{"formula": "Mg₂GeSiN₄", "sg": "I4̄", "xc": "r2SCAN+D3(BJ)", "static relative permittivity": 8.5}
{"formula": "Cs2CaMgF6", "sg": "Fm-3m", "xc": "PBEsol", "static relative permittivity": 7.6}
{"formula": "CdSnGeZnO₄", "sg": "Pm", "xc": "PBEsol", "remark": "doubtful", "static relative permittivity": 22.4}
{"formula": "MgRb₂GeTe₄", "sg": "I4̄2m", "case": "(100) in-plane biaxial strain of +1.6%", "xc": "r2SCAN", "remark": "doubtful", "static relative permittivity": 8.6}
{"formula": "Li₂CsSb", "sg": "Pmmn", "xc": "PBEsol", "remark": "doubtful", "static relative permittivity": 11.7}
{"formula": "Cs₄Br₂IClF₄", "sg": "Amm2", "xc": "PBEsol", "static relative permittivity": 9.9}
{"formula": "TlGaCl5F", "sg": "P1", "xc": "r2SCAN", "static relative permittivity": 18.5}
{"formula": "SnZnBeSiP₄", "sg": "I4̄", "xc": "r2SCAN", "static relative permittivity": 11.5}
{"formula": "Zn₃MgSSe₃", "sg": "Pmm2", "xc": "r2SCAN", "static relative permittivity": 8.6}
{"formula": "Cs4Au2PSb", "sg": "Amm2", "xc": "r2SCAN", "static relative permittivity": 12.9}
{"formula": "IrPbCsH₆", "sg": "P3m1", "xc": "PBEsol", "static relative permittivity": 18.7}
{"formula": "TaLi₇O₆", "sg": "R3", "case": "-2.25% biaxial strain in (112̄0), no Poisson relaxation", "xc": "PBEsol", "static relative permittivity": 11.6}
{"formula": "CaLi₂Na₂P₂", "sg": "R3̄m", "case": "-2.4% strain along [11̄00], no Poisson relaxation", "xc": "r2SCAN", "static relative permittivity": 13.4}
{"formula": "LiCsTeO₄", "sg": "F4̄3m", "xc": "r2SCAN+D4", "static relative permittivity": 8.4}
{"formula": "ST12 Ge", "case": "applied [110]–[001] shear of +3.38%", "xc": "PBEsol", "remark": "doubtful", "static relative permittivity": 38.6, "experiment": "Ge (Fd-3m): static permittivity 16 (n-type)"}
{"formula": "TaCsOBr₃Cl", "sg": "P1", "xc": "PBEsol", "static relative permittivity": 8.7}
{"formula": "Pb₂BO₃Br", "sg": "P321", "xc": "r2SCAN", "static relative permittivity": 12.1}
{"formula": "ordered Mg₀.₂₅Cd₀.₇₅S", "sg": "R3m", "xc": "r2SCAN+D3(BJ)", "static relative permittivity": 8.1}
{"formula": "Ca₂SbI", "sg": "R3̄m", "xc": "PBEsol", "static relative permittivity": 14.1}
{"formula": "OsKCsO₄", "sg": "I4̄", "xc": "PBEsol", "static relative permittivity": 5.2}
{"formula": "AlInSc₆N₈", "sg": "R3m", "xc": "PBEsol", "remark": "doubtful", "static relative permittivity": 45.8}
{"formula": "NaScOsH6", "sg": "F-43m", "xc": "PBEsol", "static relative permittivity": 16.1}
{"formula": "ordered Ba₀.₂₅Ca₀.₇₅S", "sg": "Cmmm", "xc": "r2SCAN", "static relative permittivity": 12.9}
{"formula": "SrBaS₂O₆", "sg": "R3̄", "case": "at the lattice parameters of BaSrSe₂O₆", "xc": "r2SCAN", "static relative permittivity": 15.8}